Simulation summary

DD-PBE0 on HSE06 geometries run on 4H-SiC (P63mc), interstitial O, 4H polytype, charge -1, spin 1/2, about Cs symmetry, nucleus: Si with 4 C at 1.87 to 1.89 Å, 2.73 Å from the atom with the most spin, mean of 2 alike (remark: this charge is never the stable one; probably depends on the cell's size) finished: Voronoi spin population of the atom = 0.053 electrons
PBEsol on HSE06 geometries run on diamond cubic silicon (Fd-3m, #227), calcium at an interstitial site (Ca_i), charge +1, spin 1/2, about C3v symmetry, nucleus: Si with 4 Si at 2.34 to 2.49 Å and 1 Ca at 2.81 Å, 2.81 Å from the atom with the most spin, mean of 3 alike (remark: probably depends on the cell's size) finished: Voronoi spin population of the atom = 0.020 electrons
rev-vdW-DF2 run on layer of atomic hydrogen adsorbed on the nitrogen-terminated (10-11) face of ε-TaN, 1.12 nm² cell finished: work function at a coverage of 0.9 per nm² = 4.27 eV, mean atoms-in-molecules (Bader) net charge per adsorbate at 0.9 per square nanometre = -0.52 e, work function at a coverage of 3.6 per nm² = 4.24 eV, mean atoms-in-molecules (Bader) net charge per adsorbate at 3.6 per square nanometre = -0.52 e, work function at a coverage of 7.1 per nm² = 4.62 eV, mean atoms-in-molecules (Bader) net charge per adsorbate at 7.1 per square nanometre = -0.47 e
optB88-vdW//rev-vdW-DF2 run on Zn(hfac) adsorbed on Rh(111), hfac: hexafluoroacetylacetonate (remark: the same calculation in rev-vdW-DF2 missed its lab check) finished: formation energy E_f with respect to solid zinc and gaseous H2O, CH4, HF and H2 = 7.31 eV
HSE06 (relaxed in HSE06) run on interstitial O2 molecule in InGaZnO4 (amorphous, 3 K/ps cooling), at a site beside a void where it rests at charge 0 as a triplet O2 molecule, with O bonded to In at 2.58 Å, and O bonded to no metal, Fermi level at the conduction band minimum, against O2 gas (remark: a learned potential made the glass; not checked against measurements, and a related check on crystals missed; without dispersion; one site in one model) finished: ΔEf (charge 0) = 1.25 eV, ΔEf (charge -1) = 0.26 eV, ΔEf (charge -2) = -0.44 eV
r²SCAN with HSE06 band edges run on periclase (magnesium oxide), nickel at an interstitial site (Ni_i) (remark: a lower state may be missing; less sure for a partly filled d or f shell; the host's gap may be too narrow) finished: trap level Et − Ev (+/2+) = 2.06 eV, trap depth Ec − Et (+/2+) = 4.48 eV, trap level Et − Ev (0/+) = 4.04 eV, donor ionization energy (0/+) = 2.50 eV
r²SCAN + harmonic transition-state theory run on a Si dangling bond (backed by two Ge and one O) near the interface of HfO2/SiO2 on Si0.75Ge0.25(001) strained to Si, 0.4 Å into the Si0.75Ge0.25 from interface 4, the lower (001) face of Si0.75Ge0.25 against SiO2, total charge +1, reaction: Si-H → bare Si + H in a nearby bond (remark: one path at one site in one model; the bonds that change differ from those named; only H's modes are counted; no tunnelling; the same calculation in HSE06 missed its lab check) finished: factor by which the reverse reaction is faster with hydrogen than with deuterium at 125 °C = 2.1, factor by which the reverse reaction is faster with hydrogen than with deuterium at 400 °C = 1.7
PBEsol + defect scattering theory run on Ru (ruthenium) (P63/mmc, #194), substitutional selenium impurity (Se_Ru) finished: Δρ0,avg/c in the dilute limit = 9.69 μΩ cm per at.%
LAK ΔSCF on r²SCAN geometries run on a-InGaZnO (In:Ga:Zn = 1:1:2), metal atom (of those within 4 Å) whose 1s level changes most at interstitial H (charge +1) (remark: not checked against measurements; a learned potential made the glass; without the cell's charged background, about 0.2 eV higher per unit of positive charge; some sites include a lasting rearrangement of the glass) finished: site-averaged In 3d CLS (4 In sites, site BE minus mean In BE in the defect-free film) = 0.17 eV, lowest shift in In 3d core-electron binding energy (ΔCEBE) among 4 indium sites, measured from the indium mean in the defect-free film = 0.01 eV, In 3d BE shift vs. the defect-free film's In mean (highest of 4 sites occupied by In) = 0.26 eV, site-averaged Zn 2p CLS (12 Zn sites, site BE minus mean Zn BE in the defect-free film) = 0.21 eV, lowest shift in Zn 2p core-electron binding energy (ΔCEBE) among 12 zinc sites, measured from the zinc mean in the defect-free film = -0.30 eV, Zn 2p BE shift vs. the defect-free film's Zn mean (highest of 12 sites occupied by Zn) = 0.59 eV
optB88-vdW//rev-vdW-DF2 run on CO adlayer on the Si-terminated WSi2(112) surface (tetragonal phase), 1.24 nm² cell (remark: not checked against measurements) finished: mean adsorption energy (per adsorbate, negative for favorable adsorption) at a surface density of 0.8 nm⁻² = -0.82 eV
scalar-relativistic r²SCAN run on single gas-phase pair of neutral Li and O atoms, lowest electronic state found, the interaction energy over the bare nuclei's repulsion (remark: not checked against measurements) finished: screening function at an interatomic distance of 0.05 Å = 0.738, screening function at an interatomic distance of 0.07 Å = 0.665, screening function at an interatomic distance of 0.1 Å = 0.577, screening function at an interatomic distance of 0.125 Å = 0.516, screening function at an interatomic distance of 0.15 Å = 0.461, screening function at an interatomic distance of 0.2 Å = 0.365
r²SCAN-D4//ωB97X-D3(BJ) run on the gas-phase ion-pair formation e⁻ + SiMe3(NiPr2) → SiMe3⁻ + NiPr2⁺ (rearranged) + e⁻ (remark: not checked against measurements) finished: thermochemical threshold Eth(0 K) = 8.12 eV
LC-ωPBE-D3(BJ)/SMD//B3LYP-D4 run on acid hydrolysis of the B-O bond in B(OH)2-OSi(OH)3 (a borosilicate glass cluster model) with H3O⁺ in aqueous solution, no further explicit waters, etchant at 1 mol/L, associative path (remark: this method missed its lab check; in ωB97M-V/SMD it lies below a neighboring minimum, so is no barrier from that side; with so few waters the separated reactants lie too high, so the etchant seems too reactive) finished: relative free energy of TS2 at 25 °C (B-O cleavage, separated reactants taken as zero) = 50.1 kJ mol⁻¹
RPBE//rev-vdW-DF2 run on the reaction Ir(EtCp)(cod)* → Ir(EtCp)* + cod* on Ir(111) precovered with 7.4 O per nm², 1.61 nm² cell, cod: 1,5-cyclooctadiene (remark: DFT didn't follow the whole path) finished: transition-state energy relative to the gas-phase reactant = 2.30 eV
PBEsol on r²SCAN geometries run on single interstitial Ru atom in a-Hf2Si2O5N2, mean over cells' lowest sites (remark: not checked against measurements; a learned potential made the glass; this method may prefer other sites) finished: trap level Et − Ev (2+/4+) = 0.42 eV, trap level Et − Ev (+/2+) = 1.20 eV
r²SCAN+rVV10 run on wurtzite-structure ZnO with 50% of its cation sites occupied by Cd, stress-free, one quasi-random Zn24Cd24O48 cell, lowest unconstrained path found for polarization reversal in 48 formula units (remark: not checked against measurements) finished: polarisation switching barrier = 51.0 meV per formula unit
ωB97M-V//ωB97X-D3(BJ) run on gas-phase dissociative ionization e⁻ + Sn(tBu)(NMe2)2 → Sn(tBu)(NMe2)⁺ + NMe2 + 2 e⁻ (remark: not checked against measurements) finished: thermochemical threshold Eth(0 K) = 8.19 eV
rev-vdW-DF2 run on O3/Co(0001), clean surface, coverage 1.19 per nm², reacted: split into 3 × O (on Co), 2 O-O bonds opened (remark: the same calculation in r2SCAN+rVV10 missed its lab check; other products may be lower) finished: adsorption energy of the reacted state relative to the gas-phase molecule (negative if exothermic) = -9.36 eV
ωB97M-V//ωB97X-D3(BJ) run on the gas-phase dissociation InMe2(OiPr)⁻ → InMe(OiPr) + CH3⁻ (remark: not checked against measurements) finished: reaction energy for dissociation at 0 K = 3.15 eV
r²SCAN+rVV10 run on single W adatom on free-standing pristine monolayer 1H-MoS2 under 2% biaxial tensile strain, at the transition state for passing through finished: atom-to-midplane distance of the sheet = 1.12 Å, Bader charge of W = 1.17 e, Hirshfeld moment on W = 0.00 μ_B, net magnetic moment (spin) = 0 μ_B, closest W–S distance = 2.29 Å, closest W–Mo distance = 2.38 Å
HSE06 ΔSCF on r²SCAN+rVV10 geometries run on HfO2(-111) (monoclinic, hydroxylated, 2.3 terminal OH nm⁻² + 2.3 bridging OH nm⁻²), surface Hf atom (bonded to 6 O, and to F of the adsorbate; 1.7 Å below the adsorbate-free surface's top heavy atom; Hf-O 2.12 to 2.26 Å, Hf-adsorbate F 1.97 Å; one of 2 alike) beside reacted NF3 (split into FN (on O) and 2 × F (on Hf)), coverage 0.76 per nm² (remark: its lab check passed, but had no case like this; its calibration, in a metal, may not carry over; other products may be lower; less sure for a transition metal in a compound) finished: Hf 4f7/2 BE (vs. E_vac of the adsorbate-free surface, one-point calibration to experiment) = 21.35 eV
optB88-vdW on rev-vdW-DF2 geometries run on bare rutile SnO2(110), ordered monolayer of the thiol C8H18S (R-SH → RS* + H*, R = octyl, H* on a surface anion), 3.11 molecules per nm², 2 per cell (remark: not checked against measurements; sensitive to the slab's thickness) finished: average reaction energy per adsorbate (uncoated surface and gas as reference, negative = favourable) = -2.71 eV
RPBE run on Si adatom on the C49 TiSi2(130) slab ending in a mixed Si–Ti layer, ideal cut, lowest-energy termination (remark: the same calculation in r2SCAN missed its lab check on pure metals' adatoms; a lower path may exist; uses lower magnetic states in which it wasn't relaxed; this ideal face wouldn't be stable in equilibrium) finished: migration energy barrier transverse to [001] = 0.82 eV
scalar-relativistic r²SCAN run on an isolated pair of neutral N and Ne atoms, lowest electronic state found, the interaction energy over the bare nuclei's repulsion (remark: not checked against measurements) finished: screening function at an interatomic distance of 2.2 Å = 0.000526, screening function at an interatomic distance of 2.4 Å = 0.000231, screening function at an interatomic distance of 2.6 Å = 8.9e-05
r²SCAN run on Ti5Si3 (P63/mcm), dissolved Cu, rich limits set by the pure elements or spontaneous vacancies, ignoring other compounds (remark: this method missed its lab check) finished: Q (V_Ti mechanism, equilibrium, Ti-rich, from the most stable site) = 6.96 eV, Q (V_Ti mechanism, equilibrium, Si-rich, from the most stable site) = 3.93 eV
r²SCAN run on sulfur at the coincidence interface of copper (111) with silicon-terminated 3C-SiC(111), substituting on the most open Cu site, one solute atom per 0.72 nm², matched at 13:9 surface cells, rotated by 13.9°, SiC strained by -1.4% and -1.4% (remark: not checked against measurements; an idealized interface, with no sites tried inside the SiC; the solute relaxes over 1 Å off that site) finished: segregation energy relative to a substitutional site in bulk Cu (negative = favorable segregation) = -0.73 eV
PBE0-D3(BJ) on r²SCAN+rVV10 geometries run on MgAl2O4 in non-crystalline form, reaction Mg-O + H2O → Mg-OH + H-O of one molecule with one Mg-O bond, at one 2.08 Å bond picked as typical, with the attacked Mg bonded to 5 O, and the leaving O to 1 Al and 3 Mg at angles of 89°, 109° and 128° to the bond (remark: a learned potential made the glass) finished: computed Γ-point band gap of the cell before the molecule is introduced = 5.84 eV, computed band gap Eg of the simulation cell (Γ point, pre-reactive complex) = 5.89 eV, computed transition-state band gap at Γ = 6.09 eV, computed supercell band gap at Γ in the product state = 6.03 eV
RPBE//rev-vdW-DF2 run on NiSi2 (Fm-3m), (310) surface (remark: not checked against measurements) finished: E_surf = 1.15 J/m^2
ωB97M-V/SMD//B3LYP-D4 run on the aqueous cleavage of the Si-O bond of Si(OSi(OH)3)2(OH)-OSi(OH)3 (a cluster model of SiO2) by OH⁻, 3 further explicit waters, etchant at 1 mol/L, associative path (remark: this method missed its lab check) finished: ΔE_elec of the product complex vs. separated reactants = -114.9 kJ mol⁻¹
PBE0-D3(BJ) run on gas-phase reaction ZnCl(NHiPr) → ZnHCl + HN=CMe2 (remark: not checked against measurements) finished: 298 K reaction enthalpy = 88.7 kJ mol⁻¹, ΔS_rxn at 298 K and 1 bar = 152 J/(mol K)
optB88-vdW//r²SCAN+rVV10 run on amorphous Al2O3 surface with an OH density of 7.2 nm⁻², inhibitor layer of 2,2,6,6-tetramethyl-3,5-heptanedione (enol) (bound by Hthd + OH* → C11H19O2* + H2O), 1.11 nm² cell (remark: r2SCAN+rVV10 missed its lab check on layers' densities and losses; one patch of a glass that a learned potential made; the slab has a lower form) finished: ΔE per molecule added, θ = 0 → 0.9 nm⁻² = -1.08 eV, ΔE per molecule added, θ = 0.9 → 1.8 nm⁻² = -1.15 eV, ΔE per molecule added, θ = 1.8 → 2.7 nm⁻² = 3.07 eV
rev-vdW-DF2 run on dissociation of Al(N(CH3)2)3I* into Al(N(CH3)2)2I* and N(CH3)2* on Al-terminated Al3Ti(110) finished: aluminum-nitrogen distance in the activated complex (bond being broken) = 2.88 Å, magnitude of the imaginary vibrational wavenumber at the saddle point, slab kept rigid = 58 cm^-1, net Bader charge on the adsorbate in the activated complex = -1.64 e, ZPVE correction to the forward barrier height = -0.07 eV